Computed values

When NaLi3Mn4O8 [C2/m] is calculated with PBE+U, the E_form is -2.09 eV/atom.

We ran PET-OMat-S (machine-learned potential) on Mn6GaGe [P4/mmm] and found that its E_form is -0.10 eV/atom.

When CuInAg [I4mm] is calculated with LDA, the E_form is 0.02 eV/atom.

When MnP-type NiGe is calculated with LAK (remark: doubtful: it includes the strain energy of another functional's geometry), the E_form is -0.13 eV/atom.

When TaReS₂Se₂ [P-6m2, #187] is calculated with PBE+D3(BJ), the E_form is -0.68 eV/atom.

When YScO₃ [R-3, #148] is calculated with MACE-MPA-0 (machine-learned potential), the E_form is -3.66 eV/atom.

When HfTaC₂ [P4/mmm, #123] is calculated with r²SCAN+rVV10, the E_form is -0.98 eV/atom.

We ran PBEsol on Hg3SSeTe [Imm2] and found that its E_form is -0.15 eV/atom.

When CdZnSSe [P3m1, #156] is calculated with revPBE (remark: doubtful: it includes the strain energy of another functional's geometry), the E_form is -0.64 eV/atom.

We ran PBE on YLuO₃ [P3m1, #156] (P3m1 ordering, 33% unlike pairs) and found that its E_form is -3.49 eV/atom.

We ran SevenNet-0 (machine-learned potential) on Au₂PtSn [Fm-3m, #225] and found that its E_form is -0.01 eV/atom.

We ran PBE on Mn₃Al [I4/mmm, #139] (remark: doubtful: it includes the strain energy of another functional's geometry) and found that its E_form is -0.15 eV/atom.

We ran PBE on Fe6ZnGe [P2/m] and found that its E_form is 0.05 eV/atom.

When WHfSTe₃ [P3m1, #156] is calculated with rVV10, the E_form is -0.37 eV/atom.

We ran LDA on ordered Ge₀.₃Si₀.₇ [R3m, #160] (remark: doubtful: it includes the strain energy of another functional's geometry) and found that its E_form is 0.02 eV/atom.

When Ca₂ZrSnO₆ [Amm2, #38] is calculated with MACE-MPA-0 (machine-learned potential), the E_form is -2.78 eV/atom.

We ran PBE on PbSi₃C₃Sn [P3m1, #156] (remark: doubtful: it includes the strain energy of another functional's geometry) and found that its E_form is 0.44 eV/atom.

When ZnGeS₂ [R-3m, #166] is calculated with LDA, the E_form is -0.49 eV/atom.

We ran PET-OMAD-S (machine-learned potential) on MoNbS4 [P-6m2] (remark: doubtful: it includes the strain energy of another functional's geometry) and found that its E_form is -1.04 eV/atom.

We ran PBEsol on Mg3InAlO6 [R3m] and found that its E_form is -2.35 eV/atom.

We ran PBEsol on Zr₂MoRu₃Si₃ [Amm2, #38] and found that its E_form is -0.79 eV/atom.

We ran MACE-MPA-0 (machine-learned potential) on VS [P-6m2, #187] and found that its E_form is -0.81 eV/atom. Measurements on VS (phase not stated) find a formation enthalpy of -45 kcal/mol (298 K).

When Cd₃Se₃O₁₀ [P2₁, #4] is calculated with r²SCAN+D4 (remark: doubtful: it includes the strain energy of another functional's geometry), the E_form is -1.13 eV/atom.

When Ba₂InReO₆ [Fm-3m, #225] is calculated with SevenNet-0 (machine-learned potential), the E_form is -2.14 eV/atom.